Calculated properties

When a (110)-oriented surface of vanadium selenide (V2Se3) [P-1] (8.0 Å thick) is calculated with GGA-PBEsol (remark: not the ground state), the calculated electronic band gap is 0.00 eV.
We ran GGA-PBEsol on Ca substituting for Pb (3-fold site) in Pb3O4 [P42/mbc] (1 in 12) and found that its ⟨d⟩ from the doped site to its 3 NNs is 2.319 Å and its per-atom volume change ΔV/V0 is -9.821 %.
We ran WC on the Co-Ni compound Co5Ni [Pm] and found that its mean density of states in a window of roughly ±0.4 eV centred on EF is 0.985 states/eV per atom, its spin polarization near EF is -53.15 % and its largest atomic spin magnetic moment is 1.672 Bohr magnetons.
We ran GGA-PBEsol on a neutral Ru vacancy (site 1 of 3) in W-Mo-Ru-Co compound WMoRu5Co [Amm2] (pure-element reservoirs, 32-atom supercell) and found that its defect formation energy is 3.02 eV.
When neutral Hf on the Zr site (next to 6 Bi, 2 Hf and 2 Zr) in ordered Hf0.25Zr0.75Bi [Pmmn] (32-atom supercell) is calculated with r2SCAN+SOC, the mean density of states in a window of roughly ±0.4 eV centred on EF is 0.566 states/eV per atom.
We ran r2SCAN+SOC on neutral Au on the Zn site in Mg-Sc-Au-Zn compound Mg2Sc2Au3Zn [P-4m2] (32-atom supercell) and found that its mean density of states in a window of roughly ±0.4 eV centred on EF is 0.463 states/eV per atom.
We ran HSE on a neutral Ge vacancy (site 3 of 5) in SnGe5 [P-3m1] (36-atom cell, Sn-rich) (remark: doubtful: it includes the strain energy of another functional's geometry) and found that its defect formation energy is 2.49 eV.
When an Au substitutional on Al in A15 triniobium aluminide (1-in-8 replacement) is calculated with HSE, the mean density of states in a window of roughly ±0.4 eV centred on EF is 0.915 states/eV per atom.
When a nanosheet of manganese gallium selenide (Mn2Ga2Se5) [P-3m1] (2L) is calculated with rVV10 (remark: not the ground state), the calculated electronic band gap is 0.00 eV.
We ran GGA-PBEsol on a neutral O vacancy (site 3 of 7) in Gd2CuS2Te2O14 [P-1] (42-atom cell) and found that its net spin magnetic moment per cell is 30 Bohr magnetons and its largest atomic spin magnetic moment is 6.870 Bohr magnetons.
When a Si substitutional on Al in Fe-Co-Al compound Fe2CoAl [F-43m] (1-in-8 replacement) is calculated with PBEsol+DMFT, the largest lasting magnetic moment of any d shell in the paramagnetic regime is 2.411 Bohr magnetons and the largest unscreened (instantaneous) d-shell local moment is 2.666 Bohr magnetons.
We ran r²SCAN on niobium molybdenum cobalt silicide (NbMo3Co4Si4) [Pm] and found that its mean density of states in a window of roughly ±0.4 eV centred on EF is 0.647 states/eV per atom and its energy of mixing ΔE_mix (reference states: NbCoSi and MoCoSi, both in space group Pnma) is -5.171 meV per atom.
We ran r2SCAN+rVV10 on an In substitutional on Sn (6-fold site) in Sn2GeSi3N8 [R3m] (1-in-4 replacement) and found that its calculated largest spacing between adjacent energy levels near the Fermi level is 1.405 eV and its calculated HOMO-LUMO energy gap ΔEHL is 0.000 eV.
We ran HSE06+D3(BJ) on a Bi substitutional on Ti (3-fold site) in Ti2Mo2S7Te [P3m1] (1-in-8 replacement) (remark: doubtful) and found that its net spin magnetic moment per cell is 1.411 Bohr magnetons.
We ran SevenNet-l3i5 (machine-learned potential) on strontium ruthenium osmium oxide (SrRuOsO6) [P312] and found that its c44 is 28.37 GPa, its Poisson's ratio νH in the Hill approximation is 0.344, its longitudinal sound velocity vl (polycrystalline) is 4.509 km s⁻¹, its transverse acoustic velocity vT in polycrystalline form is 2.201 km s⁻¹ and its Debye temperature from elastic wave velocities is 303.9 K.
When a (100)-oriented surface of iron zirconium silicide (Fe2ZrSi2) [I4/mmm] (3.8 Å thick) is calculated with GGA-PBEsol, the mean density of states in a window of roughly ±0.2 eV centred on EF is 0.878 states/eV per atom, the spin polarization near EF is -19.22 % and the largest atomic spin magnetic moment is 1.417 Bohr magnetons.
When Sn substituting for Ge in Hf3Ti2Ge3 [P63/mcm] (1 in 12) is calculated with optB88-vdW, the mean density of states in a window of roughly ±0.4 eV centred on EF is 0.572 states/eV per atom.
We ran rev-vdW-DF2 on ordered Ga0.2Al0.8N(100) surface [I-4] (3.5 Å thick) and found that its electron affinity is 5.12 eV.
When a Pt substitutional on Cu in Co-Ag-Cu compound Co9AgCu2 [C2/m] (1-in-8 replacement) is calculated with GGA-PBEsol, the mean density of states in a window of roughly ±0.4 eV centred on EF is 1.180 states/eV per atom, the spin polarization near EF is -73.15 %, the net spin magnetic moment per cell is 61.19 Bohr magnetons and the largest atomic spin magnetic moment is 1.777 Bohr magnetons.
We ran r²SCAN on a neutral N interstitial in Sc3InAl2N6 [Pmmm] (48-atom cell, from the pure elements) and found that its defect formation energy is 2.55 eV.
We ran GGA-PBEsol on a (001) film of YScSb2 (about 8 Å thick ({110} on the underlying cubic axes), with Bi for the outermost Sb) and found that its mean nearest-neighbour distance is 2.959 Å, its thickness between the outermost atoms is 6.921 Å and its dNN between a substituted site and the rest of the film is 3.057 Å.
We ran DD-RSH-CAM on a Ga substitutional on B (site 2 of 3) in AlB5N6 [C2] (1-in-20 replacement) and found that its calculated largest spacing between adjacent energy levels near the Fermi level is 5.800 eV and its calculated HOMO-LUMO energy gap ΔEHL is 5.800 eV.
When a neutral Sb-on-Se antisite in La4SbP2Se [P2/m] (32-atom cell) is calculated with r²SCAN, the mean density of states in a window of roughly ±0.4 eV centred on EF is 0.271 states/eV per atom.
We ran GGA-PBEsol on calcium titanium lead oxide (Ca2Ti3PbO10) [P-1] and found that its average distance between Pb and its 4 nearest neighbours is 2.137 Å.
When UAsTe(100) surface [P4/nmm] (4.1 Å thick) is calculated with PBEsol+SOC (remark: doubtful), the total magnetic moment per atom is 0.20 μB per atom.
When the (001) surface of PdCuSn [I4/mmm] (13.5 Å film) is calculated with r²SCAN (remark: doubtful), the mean density of states in a window of roughly ±0.2 eV centred on EF is 0.544 states/eV per atom.
When KVCl6 [F-43m] is calculated with PET-OMat-S (machine-learned potential) (remark: without LO-TO splitting), the maximum zone-center phonon frequency (no LO-TO splitting) is 335 cm⁻¹.
When a Se substitutional on Te (site 2 of 6) in a sheet of Bi5SbS3Te6 (1-in-12 replacement) is calculated with GGA-PBEsol, the a-axis lattice constant is 4.190 Å, the lattice parameter b is 11.12 Å, the thickness between the outermost atoms is 7.599 Å, the ⟨d⟩ from the doped site to its 6 NNs is 3.079 Å and the areal strain based on area per atom is -0.638 %.
We ran GGA-PBEsol on the (110) surface of Ir3ZnGa2 [P4/mmm] (6.4 Å film) and found that its mean density of states in a window of roughly ±0.2 eV centred on EF is 0.637 states/eV per atom.
When a (110) film of Cs2In2As2S (about 12 Å thick (on the ordered crystal's own axes), with Rb for the outermost Cs) is calculated with r²SCAN, the electron affinity is 2.31 eV.
We ran GAM on a (11-20)-oriented surface of Ni-Ag-Al compound Ni2AgAl3 [P3m1] (8.3 Å thick) and found that its mean density of states in a window of roughly ±0.2 eV centred on EF is 0.650 states/eV per atom.
When a (10-10)-oriented surface of strontium rhodium antimonide (Sr6RhSb2) [P-62m] (7.5 Å thick) is calculated with HSE, the work function φ is 2.54 eV.